formula	space group	theory	result
LaMn₃Si₂	C2/m	r2SCAN	computed band gap 0.00 eV
perovskite CaMnO₃	Pnma	r2SCAN+U	electrons per atom (filled shells, Mn 3d) 4.8; band centre from the valence band top (filled shells, Mn 3d) -3.81 eV; electrons per atom (filled shells, O 2p) 5.1; band centre from the valence band top (filled shells, O 2p) -2.17 eV
Ba₃As₄O	P2₁/c	r2SCAN+rVV10	electrons per atom (filled shells, O 2p) 5.2; band centre from the valence band top (filled shells, O 2p) -2.60 eV
CaPtInSn	C2/m	r2SCAN	volume 22.6 Å³/atom
CrRu₃	P6₃/mmc	r2SCAN	energy of formation 0.04 eV/atom
CsFe₃(SeO₃)₂F₆	P3̄m1	r2SCAN+U	magnetisation 0.21 T
CsZnAuS₂	Cmme	r2SCAN+rVV10	quadrupole coupling size (Zn) 5.45 MHz; highest NQR line (Zn) 1.49 MHz; field gradient Vzz (S) 5.79 ×10²¹ V/m²; field gradient's asymmetry (S) 0.08; quadrupole coupling size (S) 9.72 MHz; highest NQR line (S) 4.86 MHz
La₃Ir₂Ga₄	C2/m	r2SCAN	interband ε2 (3 eV) 14; interband ε2 (5 eV) 8.7